AM05 run on Cr2Ta in Fd-3m, cubic finished: density of states within about 0.4 eV of the Fermi level = 1.071 states/eV per atom
PET-OMat-S (machine-learned potential) run on LuNi4Sb2Y in P-3m1, trigonal, 2:2 superlattice finished: volume = 17.3 Å³ per atom